First-principles data

Crystal	Case	Method	Remark	Result
the reaction Al(C2H5)3* → Al(C2H5)2* + C2H5* on Al/Co-terminated CoAl(110) precovered with 14.3 Al per nm²	0.91 nm² cell	rev-vdW-DF2	the saddle has no imaginary mode on a rigid slab	transition-state Al–C bond length for the bond being broken 2.68 Å; net QTAIM charge on the adsorbate in the transition state -0.53 e; ZPVE correction to the forward barrier height -0.01 eV
the reaction AlH2(CH2CHCH2)* → AlH2* + CH2CHCH2* on Al-terminated Ni2Al3(10-11)	-	rev-vdW-DF2	the barrier may be too low, as DFT didn't follow the whole path	transition-state Al–C bond length for the bond being broken 2.65 Å; magnitude of the imaginary frequency at the transition state in the rigid-slab approximation 60 cm-1; net QTAIM charge on the adsorbate in the transition state -2.28 e; ZPVE correction to the forward barrier height -0.07 eV